Calculations on a neutral Sc-on-Hf antisite in Sc3Hf2ZrN6 in C2/m (36-atom cell, from the pure elements) with HSE06 (remark: doubtful: it includes the strain energy of another functional's geometry) yield a formation energy of -0.7 eV.
With r2SCAN, we obtain for a neutral Pd interstitial in Ca2ZrPd9 in P4/mmm (24-atom cell, from the pure elements) a formation energy of 2.1 eV.
Calculations on a neutral As-site vacancy (VAs) in Hf4SnC2As in P-6m2 (32-atom supercell, referenced to the pure elements) with r2SCAN yield a formation energy of 2.7 eV.
With MACE-MPA-0 (machine-learned potential), we obtain for a neutral Rh-on-Au antisite (RhAu) (next to 5 Au and 5 Hf) in Hf2RhAu3 intermetallic in P4mm (24-atom supercell, referenced to the pure elements) a formation energy of -0.4 eV.
With LDA, we obtain for a neutral Al-on-Sb antisite (AlSb) (site 2 of 3) in Ga6AlAs4Sb3 in Cm (42-atom supercell, referenced to the pure elements) (remark: doubtful: it includes the strain energy of another functional's geometry) a formation energy of 1.3 eV.
With r2SCAN, we obtain for a neutral Ga-on-Al antisite (next to 1 N) in Ga3Al3NAs5 in Pm (24-atom cell, from the pure elements) a formation energy of 0.7 eV.
Calculations on a neutral Al-on-As antisite (AlAs) (site 2 of 2) in ordered AlP0.25As0.75 in I-42m (64-atom supercell, referenced to the pure elements) with PBEsol yield a formation energy of 3.9 eV.
With MACE-MPA-0 (machine-learned potential), we obtain for a neutral Cu-site vacancy (VCu) in Cu2ZnGaTe4 (copper zinc gallium telluride) in I-42m (32-atom supercell, referenced to the pure elements) a formation energy of 1.0 eV.
With HSE06, we obtain for a neutral Al-on-Zr antisite (AlZr) (site 2 of 5) in ScZr12Al3 intermetallic in P4/mmm (32-atom supercell, referenced to the pure elements) (remark: doubtful: it includes the strain energy of another functional's geometry) a formation energy of -0.8 eV.
Calculations on a neutral Ti-site vacancy (VTi) in TiWSi (titanium tungsten silicide) in Pnma (24-atom supercell, referenced to the pure elements) with HSE06 (remark: doubtful: it includes the strain energy of another functional's geometry) yield a formation energy of 3.9 eV.
With r²SCAN+SOC, we obtain for a neutral H interstitial defect (H_i) in Hf4NbN4 (hafnium niobium nitride) in I4/m (36-atom supercell, referenced to the pure elements) (remark: doubtful: it includes the strain energy of another functional's geometry) a formation energy of -0.5 eV.
With r2SCAN, we obtain for a neutral Br-site vacancy (VBr) in a sheet of PtSe2Br2 (20-atom supercell, referenced to the pure elements) a formation energy of 1.4 eV.